First-principles data

trigonal Si₃CGe₂ (space group P3m1), neutral Ge-on-Si antisite (next to 1 C), 24-atom cell, from the pure elements | DFT (PBEsol) | defect formation energy: 0.46 eV
trigonal ordered Ga₀.₇₅Al₀.₂₅N (space group P3m1), neutral vacant N site (site 3 of 4), 32-atom cell, from the pure elements | revPBE+D3 (remark: doubtful: it includes the strain energy of another functional's geometry) | defect formation energy: 4.99 eV
triclinic ordered In₀.₅Ga₀.₅As (space group P1), neutral In-on-Ga antisite (site 1 of 3), 24-atom cell, from the pure elements | DFT (PBEsol) | defect formation energy: 0.16 eV
tetragonal Ga₃As₂P (space group I4̄m2), neutral vacant Ga site (next to 2 As and 2 P), 30-atom cell, from the pure elements | PET-OMAD-S (machine-learned potential) | defect formation energy: 3.53 eV
monoclinic NbWSi₄ (space group C2/m), neutral W-on-Nb antisite, 36-atom cell, from the pure elements | optB88-vdW (remark: doubtful: it includes the strain energy of another functional's geometry) | defect formation energy: 0.46 eV
monoclinic ordered Ga₀.₂Al₀.₈Sb (space group Cm), neutral vacant Al site (site 1 of 4), 30-atom cell, from the pure elements | DFT-LDA (remark: doubtful: it includes the strain energy of another functional's geometry) | defect formation energy: 2.97 eV
hexagonal NbW₂MoSe₈ (space group P6̄m2), neutral Nb-on-W antisite, 36-atom cell, from the pure elements | rev-vdW-DF2 | defect formation energy: -0.94 eV
tetragonal ordered In₀.₁₂₅Ga₀.₂₅Al₀.₆₂₅N (space group P4̄2m), neutral In-on-Al antisite (site 2 of 2), 32-atom cell, from the pure elements | DFT (r2SCAN) (remark: doubtful: it includes the strain energy of another functional's geometry) | defect formation energy: 3.57 eV